DFT results

| Formula | Symmetry | Case | Functional | Result |
|---|---|---|---|---|
| TiTaSi4 | P21/m | - | r2SCAN | unit cell dimension a 7.077 Å; lattice parameter b 3.577 Å; lattice parameter c 7.101 Å |
| Pt<sub>2</sub>S<sub>3</sub>Te | P3m1 | sulfur-site chlorine (Cl<sub>S</sub>) (site 2 of 3), 1 in 12 | PBE+D3(BJ) | unit cell dimension a 3.702 Å; lattice parameter c 9.621 Å; average distance from the dopant site to its 3 nearest neighbors 2.614 Å; relative change in volume per atom 2.244 % |
| Ta<sub>3</sub>CN<sub>2</sub> | Cm | tantalum-site bismuth (Bi<sub>Ta</sub>) (6-fold site), 1 in 18 | PBE | unit cell dimension a 5.258 Å; lattice parameter b 9.317 Å; lattice parameter c 2.975 Å; average distance from the dopant site to its 6 nearest neighbors 2.410 Å; relative change in volume per atom 3.249 % |
| In<sub>3</sub>GaP<sub>3</sub>As | Pmm2 | - | PBEsol | unit cell dimension a 4.106 Å; lattice parameter b 8.243 Å; lattice parameter c 5.814 Å |
| Ge<sub>7</sub>Si<sub>5</sub> | P1 | - | PBEsol | unit cell dimension a 5.562 Å; lattice parameter b 6.817 Å; lattice parameter c 7.865 Å |
| TiSnSe<sub>4</sub> | P3m1 | tin-site antimony (Sb<sub>Sn</sub>), 1 in 4 | PBE+D3(BJ) | unit cell dimension a 3.680 Å; lattice parameter c 12.06 Å; average distance from the dopant site to its 6 nearest neighbors 2.726 Å; relative change in volume per atom 0.205 % |
| SnPbGe2Se4 | Pm | under +2.25% of biaxial strain in the (001) plane (on the ordered crystal's own axes) | rVV10 | unit cell dimension a 4.625 Å; lattice parameter b 4.242 Å; lattice parameter c 11.50 Å |
| SnSi<sub>3</sub>Ge<sub>4</sub> | Pm | - | PBE | unit cell dimension a 7.046 Å; lattice parameter b 4.069 Å; lattice parameter c 7.073 Å |